Simulation summary

InGa4AlN3As3 in No. 143 / r2SCAN meta-GGA / formation energy: -0.3 eV per atom
VSn2(100) in No. 140, thickness t = 10.0 Å / BEEF-vdW (remark: doubtful: it includes the strain energy of another functional's geometry) / surface energy: 1.5 J/m²
Hf3NbAl2C2(11-20) in No. 156, thickness t = 8.0 Å / r2SCAN+SOC / work function: 3.2 eV
ordered LiTe0.5S1.5(010) in No. 14, thickness t = 17.0 Å / HSE06 hybrid DFT (remark: doubtful: it includes the strain energy of another functional's geometry) / surface energy: 0.3 J/m²
Mn3Pt2Ni5(110) in No. 47, thickness t = 8.4 Å / r2SCAN meta-GGA / density of states within about 0.2 eV of the Fermi level: 0.631 states/eV per atom / spin polarisation near the Fermi level: -54.43 % / largest spin moment on one atom: 4.041 μB
KTlCl4 in I41/a, (001) surface, 3.8 Å film / PET-OMat-S (machine-learned potential) / surface energy: 0.1 J/m²
Hf5Ti2C7 in No. 12, P_{C} (site 2 of 4), 1-in-21 replacement / r2SCAN+SOC (remark: doubtful: it includes the strain energy of another functional's geometry) / substitution energy: 0.8 eV
VOF (vanadium(III) oxyfluoride) in No. 92, (001) surface, thickness t = 4.6 Å / HSE06 hybrid DFT / ionization energy: 5.0 eV
Mg3Zn5O8 in Pm / DFT (PBEsol) / hole mass (harmonic mean over directions): 0.708 m_e
PtCu3 in No. 194 / r2SCAN+SOC / volume: 12 Å³ per atom
Mg2C3 in C2/m / DFT-LDA / volume: 11 Å³ per atom
A15 V3Sn, Ti_{Sn}, 1-in-8 replacement / r2SCAN meta-GGA / density of states within about 0.4 eV of the Fermi level: 1.197 states/eV per atom
CrFe3Sb4 in P-3m1, (10-10) surface, 3.4 Å film / r2SCAN meta-GGA (remark: doubtful: it includes the strain energy of another functional's geometry) / surface energy: 0.7 J/m²
PtAg in No. 59, Pb_{Ag}, 1-in-16 replacement / OFR2 (remark: doubtful: it includes the strain energy of another functional's geometry) / substitution energy: 0.3 eV
ordered In0.25Al0.75As0.125P0.125Sb0.75 in No. 8 / HSE06 hybrid DFT / formation energy: -0.3 eV per atom
HfZr2Cu in No. 123 / HSE06 hybrid DFT / density of states within about 0.2 eV of the Fermi level: 0.557 states/eV per atom / mean Fermi velocity: 3.383 10⁵ m/s